Calculated properties

Na4PoS [No. 141] | r²SCAN+rVV10 shifted to the HSE06 gap | n_∞: 2.05 | optical dielectric constant: 4.19 | RI at 589 nm: 2.22 | Δn(λ → ∞): 0.000 | 589 nm birefringence: 0.026 | threshold energy for direct absorption of 1 per micrometer: 2.45 eV
Pb7SnTe8 [No. 225] | r²SCAN+rVV10 shifted to the HSE06 gap | n_∞: 4.89 | optical dielectric constant: 23.9 | RI at 589 nm: 7.64 | threshold energy for direct absorption of 1 per micrometer: 1.11 eV | calculated absorption onset relative to the band gap: 0.38 eV | threshold energy for direct absorption of 10 per micrometer: 1.54 eV
C12H12GdNaO12 [No. 20] | r²SCAN+rVV10 shifted to the HSE06 gap | n_∞: 1.68 | optical dielectric constant: 2.83 | RI at 589 nm: 1.72 | Δn(λ → ∞): 0.204 | 589 nm birefringence: 0.242 | Abbe value: 25
La2CuIrO6 [C2/m] | r²SCAN shifted to the HSE06 gap | n_∞: 2.65 | optical dielectric constant: 7.03 | RI at 589 nm: 3.15 | Δn(λ → ∞): 0.561 | 589 nm birefringence: 1.325 | threshold energy for direct absorption of 1 per micrometer: 1.60 eV
SrMgCo2F8 [No. 10] | r²SCAN+U shifted to the HSE06 gap | n_∞: 1.47 | optical dielectric constant: 2.17 | RI at 589 nm: 1.48 | Δn(λ → ∞): 0.032 | 589 nm birefringence: 0.034 | Abbe value: 81
LiAcNpO5 [No. 15] | r²SCAN shifted to the HSE06 gap | n_∞: 1.98 | optical dielectric constant: 3.91 | RI at 589 nm: 2.02 | Δn(λ → ∞): 0.132 | 589 nm birefringence: 0.135 | Abbe value: 32
Cs2Ho2HfS6 [No. 12] | r²SCAN+rVV10 shifted to the HSE06 gap | n_∞: 2.21 | optical dielectric constant: 4.87 | RI at 589 nm: 2.33 | Δn(λ → ∞): 0.119 | 589 nm birefringence: 0.159 | Abbe value: 13
C4H12Cl3N4O2Rh [P-1] | r²SCAN+rVV10 shifted to the HSE06 gap | n_∞: 1.72 | optical dielectric constant: 2.97 | RI at 589 nm: 1.75 | Δn(λ → ∞): 0.079 | 589 nm birefringence: 0.086 | Abbe value: 34
Tl2Mn2VSe4 [No. 12] | r²SCAN shifted to the HSE06 gap | n_∞: 2.79 | optical dielectric constant: 7.79 | RI at 589 nm: 3.12 | Δn(λ → ∞): 0.056 | 589 nm birefringence: 0.051 | threshold energy for direct absorption of 1 per micrometer: 2.27 eV
C10H22N4O8 [No. 1] | r²SCAN+rVV10 shifted to the HSE06 gap | n_∞: 1.63 | optical dielectric constant: 2.65 | RI at 589 nm: 1.65 | Δn(λ → ∞): 0.239 | 589 nm birefringence: 0.264 | Abbe value: 37
EuI3O9 [No. 14] | r²SCAN shifted to the HSE06 gap | n_∞: 2.00 | optical dielectric constant: 4.01 | RI at 589 nm: 2.09 | Δn(λ → ∞): 0.119 | 589 nm birefringence: 0.160 | threshold energy for direct absorption of 1 per micrometer: 2.71 eV
ErMgInS4 [Imma] | r²SCAN shifted to the HSE06 gap | n_∞: 2.36 | optical dielectric constant: 5.55 | RI at 589 nm: 2.49 | Δn(λ → ∞): 0.048 | 589 nm birefringence: 0.042 | threshold energy for direct absorption of 1 per micrometer: 1.82 eV
Na2CdGe2S6 [Cc] | r²SCAN shifted to the HSE06 gap | n_∞: 2.15 | optical dielectric constant: 4.61 | RI at 589 nm: 2.24 | Δn(λ → ∞): 0.026 | 589 nm birefringence: 0.029 | Abbe value: 17
Lu3Au3Sb4 [No. 220] | r²SCAN shifted to the HSE06 gap | n_∞: 4.67 | optical dielectric constant: 21.8 | RI at 589 nm: 5.14 | threshold energy for direct absorption of 1 per micrometer: 1.27 eV | calculated absorption onset relative to the band gap: 0.29 eV | threshold energy for direct absorption of 10 per micrometer: 1.59 eV
HfGe2F8 [No. 12] | r²SCAN+rVV10 shifted to the HSE06 gap | n_∞: 1.64 | optical dielectric constant: 2.69 | RI at 589 nm: 1.66 | Δn(λ → ∞): 0.046 | 589 nm birefringence: 0.053 | Abbe value: 41
CsSm2CuSe4 [No. 63] | r²SCAN+rVV10 shifted to the HSE06 gap | n_∞: 2.53 | optical dielectric constant: 6.41 | RI at 589 nm: 2.75 | Δn(λ → ∞): 0.128 | 589 nm birefringence: 0.215 | threshold energy for direct absorption of 1 per micrometer: 2.08 eV
La2MgZnTe5 [No. 36] | r²SCAN+rVV10 shifted to the HSE06 gap | n_∞: 3.10 | optical dielectric constant: 9.59 | RI at 589 nm: 3.57 | Δn(λ → ∞): 0.043 | 589 nm birefringence: 0.031 | threshold energy for direct absorption of 1 per micrometer: 1.61 eV
C11H15N3O3 [No. 4] | r²SCAN+rVV10 shifted to the HSE06 gap | n_∞: 1.87 | optical dielectric constant: 3.50 | RI at 589 nm: 2.08 | Δn(λ → ∞): 0.540 | 589 nm birefringence: 0.976 | threshold energy for direct absorption of 1 per micrometer: 2.81 eV
BaYCuTe3 [No. 63] | r²SCAN+rVV10 shifted to the HSE06 gap | n_∞: 2.82 | optical dielectric constant: 7.98 | RI at 589 nm: 3.24 | Δn(λ → ∞): 0.093 | 589 nm birefringence: 0.098 | threshold energy for direct absorption of 1 per micrometer: 1.90 eV
KSrMnO4 [No. 19] | r²SCAN+U shifted to the HSE06 gap | n_∞: 1.90 | optical dielectric constant: 3.60 | RI at 589 nm: 1.96 | Δn(λ → ∞): 0.021 | 589 nm birefringence: 0.028 | Abbe value: 20
hafnium triselenide [No. 11] | r²SCAN+rVV10 shifted to the HSE06 gap | n_∞: 3.09 | optical dielectric constant: 9.55 | RI at 589 nm: 3.66 | Δn(λ → ∞): 0.755 | 589 nm birefringence: 1.144 | threshold energy for direct absorption of 1 per micrometer: 1.58 eV
LaAg(SeO4)2 [No. 2] | r²SCAN shifted to the HSE06 gap | n_∞: 1.80 | optical dielectric constant: 3.25 | RI at 589 nm: 1.83 | Δn(λ → ∞): 0.050 | 589 nm birefringence: 0.052 | Abbe value: 46
Cd4SiSe6 [Cc] | r²SCAN+rVV10 shifted to the HSE06 gap | n_∞: 2.54 | optical dielectric constant: 6.46 | RI at 589 nm: 2.83 | Δn(λ → ∞): 0.027 | 589 nm birefringence: 0.050 | threshold energy for direct absorption of 1 per micrometer: 2.00 eV
BaWO4 [P21/c] | r²SCAN shifted to the HSE06 gap | n_∞: 2.04 | optical dielectric constant: 4.15 | RI at 589 nm: 2.08 | Δn(λ → ∞): 0.069 | 589 nm birefringence: 0.077 | Abbe value: 32 [experiment: BaWO4 (tetragonal, I41/a): refractive index = 1.84 (at 1064 nm)]
CaAlPaO5 [No. 15] | r²SCAN shifted to the HSE06 gap | n_∞: 1.82 | optical dielectric constant: 3.30 | RI at 589 nm: 1.84 | Δn(λ → ∞): 0.039 | 589 nm birefringence: 0.040 | Abbe value: 46
C16H11ClN2O4 [No. 2] | r²SCAN+rVV10 shifted to the HSE06 gap | n_∞: 1.89 | optical dielectric constant: 3.56 | RI at 589 nm: 1.97 | Δn(λ → ∞): 0.605 | 589 nm birefringence: 0.725 | Abbe value: 13
Sr2I3Cl [No. 12] | r²SCAN+rVV10 shifted to the HSE06 gap | n_∞: 1.87 | optical dielectric constant: 3.48 | RI at 589 nm: 1.91 | Δn(λ → ∞): 0.017 | 589 nm birefringence: 0.020 | Abbe value: 27
Rb2YUSe4 [No. 10] | r²SCAN+rVV10 shifted to the HSE06 gap | n_∞: 2.53 | optical dielectric constant: 6.41 | RI at 589 nm: 2.03 | Δn(λ → ∞): 0.474 | 589 nm birefringence: 0.365 | threshold energy for direct absorption of 1 per micrometer: 0.99 eV
CuMgScTe3 [P21/m] | r²SCAN+rVV10 shifted to the HSE06 gap | n_∞: 3.23 | optical dielectric constant: 10.4 | RI at 589 nm: 4.06 | Δn(λ → ∞): 0.133 | 589 nm birefringence: 0.699 | threshold energy for direct absorption of 1 per micrometer: 1.57 eV
Li7CoN4 [No. 137] | r²SCAN shifted to the HSE06 gap | n_∞: 2.62 | optical dielectric constant: 6.86 | RI at 589 nm: 3.92 | Δn(λ → ∞): 0.268 | 589 nm birefringence: 1.452 | threshold energy for direct absorption of 1 per micrometer: 2.00 eV
manganese(III) arsenate [No. 62] | r²SCAN+U shifted to the HSE06 gap | n_∞: 1.94 | optical dielectric constant: 3.75 | RI at 589 nm: 2.01 | Δn(λ → ∞): 0.104 | 589 nm birefringence: 0.124 | Abbe value: 12
RuSe2 [Pnnm] | r²SCAN shifted to the HSE06 gap | n_∞: 3.82 | optical dielectric constant: 14.6 | RI at 589 nm: 5.20 | Δn(λ → ∞): 0.348 | 589 nm birefringence: 0.993 | threshold energy for direct absorption of 1 per micrometer: 1.99 eV